Crystal	Case	Theory	Remark	0 K thermochemical threshold energy [eV]
dissociative electron attachment to gas-phase SbH2(SH) producing SbH2⁻ and SH	-	PBE0-D3(BJ)//ωB97X-D3(BJ)	not checked against measurements	1.22
gas-phase ion-pair formation e⁻ + SnH3(iPr) → SnH3⁻ + iPr⁺ + e⁻	-	ωB97M-V//ωB97X-D3(BJ)	not checked against measurements	7.94
gas-phase dissociative electron attachment e⁻ + Zn(CH2Ph)Cl → ZnCl + CH2Ph⁻	-	PBE0-D3(BJ)//ωB97X-D3(BJ)	not checked against measurements	1.70
ion-pair production in the gas phase (e + SiFClI → SiFCl⁺ + I⁻ + e)	-	B2GP-PLYP-D3(BJ)//ωB97X-D3(BJ)	not checked against measurements	8.41
the gas-phase dissociative electron attachment e⁻ + HCOOMe → O2CH⁻ + CH3	parent molecule: methyl formate	B2GP-PLYP-D3(BJ)//ωB97X-D3(BJ)	not checked against measurements	0.27
dissociative attachment of a free electron to an isolated CaH molecule producing Ca and H⁻	-	PBE0-D3(BJ)//ωB97X-D3(BJ)	not checked against measurements	1.20
gas-phase EI fragmentation pathway GeH3(SiH3) + e⁻ → [GeH3]⁺ + SiH3 + 2e⁻	-	r²SCAN-D4//ωB97X-D3(BJ)	not checked against measurements	11.08
the gas-phase dissociative ionization e⁻ + InH2(NHMe) → InH2⁺ + NHMe + 2 e⁻	-	r²SCAN-D4//ωB97X-D3(BJ)	not checked against measurements	9.52
dissociative electron attachment to gas-phase P(SiH3)3 producing P(SiH3)2⁻ and SiH3	-	CCSD(T)//ωB97X-D3(BJ)	not checked against measurements	0.76
gas-phase ion-pair formation e⁻ + Sb(OMe)2 → Sb(OMe)⁻ + OCH3⁺ (rearranged) + e⁻	-	r²SCAN-D4//ωB97X-D3(BJ)	not checked against measurements	9.02
gas-phase dissociative ionization e⁻ + RhCp(PMe3) → RhCp⁺ + PMe3 + 2 e⁻	-	PBE0-D3(BJ)//ωB97X-D3(BJ)	not checked against measurements; a ground state's spin is unsure	8.56
the gas-phase dissociative electron attachment e⁻ + SnH(SiH3) → Sn(SiH3) + H⁻	-	CCSD(T)//ωB97X-D3(BJ)	not checked against measurements	1.84
the gas-phase ion-pair formation e⁻ + MgCl(OtBu) → Mg(OtBu)⁺ (rearranged) + Cl⁻ + e⁻	-	ωB97M-V//ωB97X-D3(BJ)	not checked against measurements	8.27
the gas-phase dissociative electron attachment e⁻ + InH2Et → InHEt + H⁻	-	CCSD(T)//ωB97X-D3(BJ)	not checked against measurements	2.29
dissociation of an isolated IF3 molecule into IF2 and F⁻ upon capture of a free electron	-	ωB97M-V//ωB97X-D3(BJ)	not checked against measurements	-0.37
the gas-phase dissociative electron attachment e⁻ + Y(vinyl)Cl2 → YCl2⁻ + C2H3	-	CCSD(T)//ωB97X-D3(BJ)	not checked against measurements	1.89